DFT results

Pt2SnBi in P-6m2, (11-20) face, 6.4 Å film / DFT-HSE06 / D(E) averaged from about 0.2 eV below to about 0.2 eV above EF 0.406 states/eV per atom
La2Rh2Pd in P4/mbm, (100) face, 3.7 Å film / DFT-r2SCAN / D(E) averaged from about 0.2 eV below to about 0.2 eV above EF 0.504 states/eV per atom
TaPd2Cu in I4/mmm / rev-vdW-DF2 / D(E) averaged from about 0.2 eV below to about 0.2 eV above EF 0.522 states/eV per atom / average electron speed at the Fermi level 2.672 10⁵ m/s
Sr2Ag in Pnma, (001) face, 11.1 Å film / DFT-PBEsol / D(E) averaged from about 0.2 eV below to about 0.2 eV above EF 0.666 states/eV per atom
VRu3 in Pm-3m, (111) face, 13.0 Å film / DFT-HSE06 / D(E) averaged from about 0.2 eV below to about 0.2 eV above EF 0.807 states/eV per atom
BaFeCoP2 in I-4m2, (100) surface, 7.4 Å film / DFT (LDA) / D(E) averaged from about 0.2 eV below to about 0.2 eV above EF 0.814 states/eV per atom / near-EF spin polarization -25.67 % / maximum atom-resolved spin moment 1.605 μ_B
TiCo in Cmcm / vdW-DF3-opt1 / D(E) averaged from about 0.2 eV below to about 0.2 eV above EF 0.567 states/eV per atom
SrMnIrP2 in I-4m2 / vdW-DF-C09 / D(E) averaged from about 0.2 eV below to about 0.2 eV above EF 0.529 states/eV per atom
Nb4WSi3 in I4/mcm, (101) face, 9.0 Å film / HISS / D(E) averaged from about 0.2 eV below to about 0.2 eV above EF 0.322 states/eV per atom
Pt8In in I4/mmm, (100) face, 4.2 Å film / r²SCAN+SOC / D(E) averaged from about 0.2 eV below to about 0.2 eV above EF 1.558 states/eV per atom
Mg2Ag3In in P-3m1, (11-20) face, 7.0 Å film / r²SCAN+D3(BJ)-ATM (remark: doubtful) / D(E) averaged from about 0.2 eV below to about 0.2 eV above EF 0.411 states/eV per atom
barium monosilicide in Pnma / DFT-PBEsol / D(E) averaged from about 0.2 eV below to about 0.2 eV above EF 0.308 states/eV per atom
Fe7Co in P-6m2 / DFT-r2SCAN / D(E) averaged from about 0.2 eV below to about 0.2 eV above EF 1.254 states/eV per atom / Hill shear modulus 190.3 GPa / polycrystalline Young's modulus (Hill) 476.3 GPa / second-order elastic constant C11 584.6 GPa / second-order elastic constant C12 198.5 GPa / second-order elastic constant C13 164.5 GPa
CaZrP in P4/nmm, (100) face, 6.2 Å film / DFT-r2SCAN / D(E) averaged from about 0.2 eV below to about 0.2 eV above EF 0.843 states/eV per atom
NbRh5In4 in P4/mmm / WC / D(E) averaged from about 0.2 eV below to about 0.2 eV above EF 0.566 states/eV per atom
Sc2GaSn3 in I4_1/amd, (001) face, 7.5 Å film / DFT-HSE06 / D(E) averaged from about 0.2 eV below to about 0.2 eV above EF 0.667 states/eV per atom